When the solute W on the (111) surface of Rh (Fm-3m) (unreconstructed, with the B step (close-packed, with a triangular microfacet), on the vicinal (332) surface with terraces 12.3 Å wide, one W per 8.0 Å of step, with W in place of a top-layer Rh atom at the step's foot) is calculated with PBEsol (remark: converged only to about 0.04 eV), the WF shift vs. the pristine surface is 0.06 eV.
When gaseous GaMe2(NH2) (name: amidodimethylgallium) is calculated with G0W0@ωB97X-D3(BJ)//ωB97X-D3(BJ) (remark: not checked against measurements), the ionization energy of occupied level 2, counted from the highest, degenerate levels grouped is 10.0 eV, the ionization energy of occupied level 3, counted from the highest, degenerate levels grouped is 11.3 eV, the ionization energy of occupied level 4, counted from the highest, degenerate levels grouped is 13.8 eV, the ionization energy of occupied level 5, counted from the highest, degenerate levels grouped is 14.0 eV, the ionization energy of occupied level 6, counted from the highest, degenerate levels grouped is 14.9 eV and the ionization energy of occupied level 7, counted from the highest, degenerate levels grouped is 16.0 eV.
We ran HSE06 on r²SCAN+rVV10 geometries on In/Y co-substituted AlN in the layered hexagonal phase, kept flat, with cation-site fractions of 16.7% and 16.7%, respectively (stress-free, Al32In8Y8N48 SQS supercell, one configuration) (remark: this method missed its lab check) and found that its calculated band gap Eg (counting any defect levels) is 2.8 eV.
When Hf on Ta's site in Ta (Im-3m) is calculated with PBEsol (remark: this method missed its lab check), the defect relaxation volume is 3.1 Å³, the dE_f/dε for biaxial strain in the (110) plane, tension positive is -38 meV/% and the slope of defect formation energy vs. axial tensile strain, uniaxial stress in the [100] direction is -11 meV/%.
We ran LAK on r²SCAN geometries on a Zn atom (bonded to 4 O; 3.27 Å from the defect) at an O vacancy (charge 0; the missing O was bonded to 4 Zn; nearest metals Zn at 1.7 Å, Zn at 1.8 Å, Zn at 1.9 Å, Zn at 2.1 Å and Zn at 3.2 Å) in amorphous In-Zn-O with In:Zn = 1:5 (remark: such values missed their lab check; a learned potential made the glass; it may ionize in a larger cell) and found that its electric quadrupole interaction constant C_Q(⁶⁷Zn) is 30.4 MHz.
We ran r²SCAN+rVV10//rev-vdW-DF2 on tmeda adsorbed on Si-terminated NiSi2(111) precovered with 15.6 Ni per nm² (1.15 nm² cell, tmeda: tetramethylethylenediamine) (remark: the same calculation in rev-vdW-DF2 missed its lab check on clean surfaces) and found that its ΔE_ads (negative for stable adsorption) is -2.59 eV and its weakening of adsorption relative to the clean surface (positive if weaker) is -0.86 eV.
We ran r²SCAN ΔSCF on Ti on Hf's site next to interstitial F in monoclinic HfO2 (P21/c) (charge -1, atom: Ti with 7 O at 1.86 to 2.49 Å, part of the defect) (remark: such values missed their lab check, which had only other elements) and found that its Ti 2p core-level binding energy shift relative to substitutional Ti on the Hf site in charge state 0 is -0.33 eV, its Ti 2p BE shift due to initial-state effects, relative to the Ti-on-Hf defect at q = 0 is -0.37 eV and its final-state contribution to the Ti 2p core-level shift relative to Ti on the Hf site in charge state 0 is 0.04 eV.
When SiCl2 adsorbed on the O-precovered (10.2 nm⁻²), Co/Si-terminated CoSi(100) surface (A = 1.17 nm²) is calculated with rev-vdW-DF2 (remark: the surface itself rearranges; the layer rearranges into a lower form than its reference; may include a further rebuilding of the surface), the shortest Cl-Si distance (adsorbate Cl, surface Si) is 2.26 Å and the r_max(Cl–Si), adsorbate-internal bonds is 2.42 Å.
When AlAs (F-43m) with a substitutional cadmium concentration of 1.4×10²¹ cm⁻³ (6.25% of the aluminum sublattice) (periodically doped with neutral impurities, r2SCAN cell parameters from before doping, excluding SOC) is calculated with LAK on r²SCAN geometries (remark: not checked against measurements), the ratio of free-hole concentration to dopant concentration is 1.
We ran rev-vdW-DF2 on the band of the C-C stretch of CH bonded to two C and Ru (the lower in wavenumber of 2 such; one mode per cell) at the reacting site after the step N-H* + RuCp2 → N-Ru(C5H5)* + CpH on β-Si3N4(0001) covered with NH2 (6.0 nm⁻²) and NH (6.0 nm⁻²) (simulation cell of 1.5 nm²) (remark: the product may have lower forms) and found that its average length of the bonds undergoing the stretching vibration is 1.439 Å.
We ran rev-vdW-DF2//r²SCAN+rVV10 on the ligand transfer F* + SiCl4 → Cl* + SiFCl3, which hands Cl to a top Al atom (originally bonded to 3 O and 3 F; already with 2 Cl in place of as many F) on fluorinated α-Al2O3(0001), θ(F) = 15.3 nm⁻² (cell area 1.37 nm²) (remark: not checked against measurements) and found that its energy of adsorption before the reaction step (negative if bound) is -0.31 eV.
When ferroelectric orthorhombic HfO2 (space group Pca21) with 3.12% of the anion sites occupied by S (stress: 0, cell: Hf32O62S2, polarization switching: homogeneous, path: via tetragonal) is calculated with r²SCAN+rVV10 (remark: not checked against measurements; the tetragonal structure is distorted), the polarization switching barrier is 106.1 meV per formula unit, the E_reversed − E_initial (dopants fixed in place) is 0.0 meV per formula unit and the half of the polarisation reversal 2P_s along the c-axis is 59.4 μC/cm2.
When BaF2 (Fm-3m) (cubic fluorite, shear plane (001), shear direction [100], all other σij = 0) is calculated with r²SCAN, the initial shear modulus is 26.4 GPa.
When an F atom (bonded to Mo; F-Mo 1.86 Å; one of 2 alike) of intact adsorbed MoF6 on bare Al(111) slab (adsorption density 0.91 nm⁻²) is calculated with r²SCAN+rVV10 (remark: at best metastable, as a reacted form is lower), the height h above the top non-H atom of the adsorbate-free slab is 4.4 Å.
We ran r²SCAN on HSE06 geometries on S on N's site next to a vacancy of Al in wurtzite AlN (P63mc) (charge -1, spin 1/2, about C1 symmetry, nucleus: Al with 4 N at 1.87 to 1.89 Å, 1.89 Å from the atom with the most spin) (remark: the isotropic part lacks core polarization) and found that its isotropic ²⁷Al HFCC is -26.4 MHz and its axial part b of the aluminum-27 hyperfine interaction (A∥ = A_iso + 2b) is 1.07 MHz.
When an orthorhombic (Pca2_1) Hf0.5Zr0.5O2(001) ferroelectric capacitor with O-terminated IrO2(100) electrodes at zero bias (8 cation planes thick, ordered alloy, rutile IrO2 strained to fit the film, abrupt single-domain model, polarization counted from cubic fluorite, with 1 O added for each outermost cation at its top interface, polarized away from the top interface, at the interface that the polarization points toward) is calculated with r²SCAN+rVV10 (remark: not checked against measurements; the film became distorted at an interface; the film reconstructed here), the areal density of Zr(film)–O(electrode) contacts is 6.3 per nm², the smallest interatomic separation between film-side Zr and electrode-side O is 2.07 Å, the average Zr(film)–O(electrode) contact distance is 2.27 Å, the areal density of Hf(film)–Ir(electrode) contacts is 6.3 per nm², the smallest interatomic separation between film-side Hf and electrode-side Ir is 2.68 Å and the average Hf(film)–Ir(electrode) contact distance is 3.24 Å.
When the recoil ejection of P from the surface of pristine GaP(110) (PKA: P with 4 P–Ga bonds to the surface, depth from topmost atom: 2.13 Å, direction: outward normal, cell: 1.25 nm², temperature: 0 K) is calculated with HSE06 on r²SCAN geometries (remark: not checked against measurements), the unrelaxed removal energy of neutral P (all atoms fixed) is 7.22 eV.
We ran HSE06 on the arsenic vacancy with 2 added hydrogen atoms near the interface of Al2O3 on Ga-terminated GaAs(001) (1.7 Å into the GaAs from interface 1, its upper cation-terminated (001) face against Al2O3) (remark: one site in one model; one charge is only metastable; includes a wider rearrangement of the stack; this method missed its lab check) and found that its Et − Ev (-1/-2), GaAs is 2.17 eV and its Et − Ev (-1/-3), GaAs is 1.82 eV.
When an O atom (bonded to 2 O) of intact adsorbed O3 on bare GaN(10-10) (coverage 1.01 per nm²) is calculated with r²SCAN ΔSCF on r²SCAN+rVV10 geometries (remark: not checked against measurements; at best metastable, as a reacted form is lower), the initial-state part of the O 1s shift (relative to O bonded to 2 O in gaseous O3) is -5.57 eV.
When chlorine interstitial near the heterointerface of an amorphous HfO2 film on amorphous InGaZn4O7 (3.2 Å into the amorphous InGaZn4O7 from interface 2, bonded to 3 Hf + 1 In + 1 Zn at charge +3, bonded to 2 Zn at charge -1) is calculated with HSE06 (remark: one site in one model; its depth differs with its charge), the integrated spin density in charge state +3 is 0.00 μ_B, the nearest-neighbor distance of the Cl atom, to Zn, charge state +3 is 2.542 Å and the q_IAO(Cl), charge state +3 is -0.30 e.
We ran ωB97M-V//ωB97X-D3(BJ) on gaseous V(vinyl)4⁻ (anion of: tetravinylvanadium) and found that its spin multiplicity of the ground state is 3.
We ran DD-PBE0 on HSE06 geometries on Ga substituting for Zr complexed with N substituting for O in monoclinic ZrO2 (charge +1, spin 1/2, on the O site with 3 Zr at a mean 2.09 Å, about C1 symmetry, nucleus: O with 3 Zr at 2.03 to 2.19 Å, 2.84 Å from the atom with the most spin) (remark: this charge is never the stable one) and found that its ¹⁷O Fermi contact term is -6.25 MHz, its ¹⁷O anisotropic hfi parameter (A∥ − a)/2 is -3.33 MHz, its eQV_zz/h at the ¹⁷O nucleus is 0.78 MHz and its local spin population from Voronoi analysis is 0.019 electrons.
When interstitial He in RhAl (Pm-3m) (most stable site, He taken from He gas) is calculated with PBEsol on rescaled r²SCAN geometries (remark: not checked against measurements), the energy of solution ΔE_sol (ZPE not included) is 5.35 eV and the heat of solution with the ZPE correction calculated in r2SCAN is 5.48 eV.
We ran DD-PBE0 on HSE06 geometries on Hf on Si's site next to interstitial O in alpha-quartz SiO2 (P3221) (charge +2, spin 1, about C1 symmetry) (remark: such values missed their lab check; not corrected for spin contamination) and found that its DSS is 64685 MHz and its unsigned ZFS E value (electron spin dipolar term only) is 330 MHz.
When Be migration by the interstitial mechanism in cubic Y2O3 (Ia-3) (path: the lowest for long-range travel, charge +2) is calculated with HSE06 (remark: a rival form or path lies close; not checked against measurements), the minimum eigenvalue of ΔPij = Pij(saddle) − ⟨Pij(ground state)⟩, averaged over orientations, P being the elastic dipole tensor (positive for expansion) is -13.1 eV, the intermediate principal value of the saddle-point elastic dipole tensor relative to the orientation-averaged ground state (positive = expansive) is -1.2 eV and the maximum eigenvalue of the elastic dipole difference P_saddle − ⟨Pgs⟩, with ⟨ ⟩ the average over orientations (positive = expansive) is -0.1 eV.
When C substituting for O in ordered Hf0.5Zr0.5O2 (Pc) (O site, CN = 2 Hf + 2 Zr, ⟨d⟩ = 2.19 Å, M = 0 μB (q = +2) and 1 μB (q = +1), metastable geometry for q = +2) is calculated with HISS (remark: one charge is never the lowest (negative U); the host also self-traps holes; such barriers missed their lab check, and real ones can be far lower), the classical hole-capture energy barrier from the crossing of the configuration-coordinate curves, initial charge +1 is 0.68 eV and the Marcus barrier for hole capture in charge state +1 is 0.55 eV.
We ran HSE06 on Na substituting for Be in wurtzite BeO and found that its nearest-neighbour distance dNN of Na (neighbour: O), charge +1 is 1.99 Å, its displacement of Na from the lattice site in charge state +1 is 0.11 Å, its nearest-neighbour distance dNN of Na (neighbour: O), charge 0 is 1.98 Å, its displacement of Na from the lattice site in charge state 0 is 0.11 Å, its nearest-neighbour distance dNN of Na (neighbour: O), charge -1 is 1.98 Å and its displacement of Na from the lattice site in charge state -1 is 0.03 Å.
When zinc-blende SiC (3C, F-43m) with 6.25% Ti substitution on the C sublattice (3.0×10²¹ dopants/cm³) (without spin-orbit coupling, r2SCAN cell size and shape kept as before doping, periodically spaced neutral dopants, local point group 3m) is calculated with TASK on r²SCAN geometries (remark: not checked against measurements; the valence band edge is ill-defined), the Ev(doped) − Ev(undoped) for the lowest sublevel of the split edge is -0.536 eV, the share of the valence-band-edge spectral weight in the lowest split level is 38 %, the Ev(doped) − Ev(undoped) for the second-lowest sublevel of the split edge is -0.483 eV, the second-lowest-sublevel spectral weight of the split valence band edge Ev is 22 %, the doping-induced shift of the third-lowest level into which the valence band edge splits is 1.178 eV and the spectral weight of the third-lowest VBM-derived level is 23 %.
We ran B2GP-PLYP-D3(BJ)//ωB97X-D3(BJ) on the gas-phase ion-pair formation e⁻ + GaH2(hmds) → GaH2⁺ + hmds⁻ + e⁻ (hmds: bis(trimethylsilyl)amido) (remark: not checked against measurements) and found that its 0 K thermochemical limit for the reaction is 8.61 eV.
We ran LAK on r²SCAN geometries on an O atom (bonded to 1 In and 2 Ga at 1.78 to 2.11 Å) in amorphous In-Ga-O with In:Ga = 1:5 (pristine, quenched model 3) (remark: such values missed their lab check; a learned potential made the glass) and found that its ¹⁷O QCC (C_Q) is 5.33 MHz.
We ran r²SCAN on an O atom (bonded to 4 In; 3.40 Å from the defect) at two interstitial H from a split H2 (charge 0; as one H on metal and a hydroxyl; the metals nearest to either H are In at 1.8 Å, Zn at 2.3 Å, In at 2.6 Å, In at 2.8 Å and In at 3.2 Å) in amorphous In-Zn-O with In:Zn = 5:1 (remark: not checked against measurements; a learned potential made the glass; with the core hole its sign may differ) and found that its initial-state ΔBE(O 1s) vs. the O mean in the defect-free film is 0.18 eV and its initial-state O 1s core-level shift (CLS) from the same atom's binding energy in the pristine structure is 0.09 eV.
We ran LDA on r²SCAN+rVV10 geometries on a zero-bias MIM junction of FE Hf0.5Zr0.5O2(111) (Pca2_1) with Ru(0001) on both sides (6 cation planes thick, ordered alloy, hcp Ru strained to the oxide's in-plane lattice, abrupt single-domain model, P relative to fluorite (cubic), top Ru electrode with its interface plane replaced by W, P toward the top interface) (remark: not checked against measurements; the film became distorted at an interface) and found that its E⊥ in the film (normal to the film plane, negative if opposing P) is -2.9 MV/cm.